Calculated properties

Compound & Space group & System & Functional & Remark & Result \\
\hline
4H-SiC & - & F$_{\mathrm{C}}$–Ga$_{\mathrm{Si}}$, 4H polytype, charge +1, spin 1/2, on the hexagonal site of Si and the quasi-cubic site of C, about C1 symmetry, nucleus: C with 4 Si at 1.88 to 1.89 Å, 4.59 Å from the atom with the most spin & DFT-HSE06 & this charge is never the stable one & isotropic HFCC for ¹³C 15.9 MHz; axial component b of the carbon-13 hyperfine tensor (A∥ = a + 2b) 1.30 MHz; net spin within the atom's Voronoi cell 0.014 electrons; atomic s spin population ρ$_{s}$ (PAW sphere) 0.002 electrons; p-orbital spin population in the atom's PAW sphere 0.007 electrons \\
C & Fd$\bar{3}$m, no. 227 & Mg$_{\mathrm{C}}$–Si$_{\mathrm{C}}$, charge +1, spin 1/2, about Cs symmetry, nucleus: C with 3 C at 1.52 to 1.54 Å and 1 Si at 1.82 Å, 3.0 Å from the atom with the most spin, mean of 2 alike & r2SCAN on HSE06 geometries & probably depends on the cell's size; in a test radical the isotropic part was over 25% off the all-electron value & isotropic HFCC for ¹³C 2.80 MHz; axial component b of the carbon-13 hyperfine tensor (A∥ = a + 2b) 2.58 MHz \\